| Crystal | Space group | System | Method | Rigidity modulus [GPa] | E [GPa] |
|---|---|---|---|---|---|
| changchengite (BiIrS) | - | - | r2SCAN+rVV10 | 84 | 211 |
| ScIr3B2 | P6/mmm | NM calculation | DFT (r2SCAN) | 146 | 373 |
| RhPd2Pt2Zn5 | R-3m | NM calculation | DFT (r2SCAN) | 38 | 106 |
| SrNiGe | P6_3/mmc | - | DFT (r2SCAN) | 22 | 60 |
| Pd2Sn3Sb | P-4m2 | - | DFT (r2SCAN) | 13.1 | 37.6 |
| alpha-quartz beryllium fluoride | P3_121 | - | DFT (r2SCAN) | 25 | 56 |
| lithium aluminum nitride | Ibam | - | DFT (r2SCAN) | 75 | 178 |
| PdPb2 | I4/mcm | - | DFT (r2SCAN) | 19 | 53 |
| CaEuO2 | R-3m | - | DFT (r2SCAN) | 71.8 | 177 |
| tantalum monoboride | I4_1/amd | - | DFT (PBE) | 200.8 | 489 |
| Gd2Os3Ir6B6 | P6/mmm | - | DFT (r2SCAN) | 120.7 | 313 |
| SnOsS | P2_1/c | - | r2SCAN+rVV10 | 90 | 222 |
| NaAlTiO4 | P2_1/m | NM calculation | DFT (r2SCAN) | 49 | 126 |
| TlNbO4 | I4_1md | - | r2SCAN+rVV10 | 41 | 114 |
| Be3Ti2N4 | P63/mmc | - | DFT (r2SCAN) | 186 | 449 |
| calcium metavanadate | C2/m | - | r2SCAN+rVV10 | 28 | 66 |